Computed values

Within DFT (LDA), orthorhombic ordered Ge<sub>0.125</sub>Si<sub>0.875</sub> (Amm2, orthorhombic) (-1% (100) biaxial strain) is found to have a calculated bandgap of 0.3 eV.

SrMnBi2 (I-4m2) (+1.5% uniaxial strain along [110]) was studied in B3LYP (remark: doubtful: the step to a band edge, which was taken from another method's bands, may not hold here), where its calculated bandgap equals 1.0 eV.